Computed values

1. InSiS$_3$ [P1]: r2SCAN+rVV10 formation energy from the elements -0.71 eV per atom
2. MnMgLa$_2$O$_6$ [R-3]: r2SCAN formation energy from the elements -3.21 eV per atom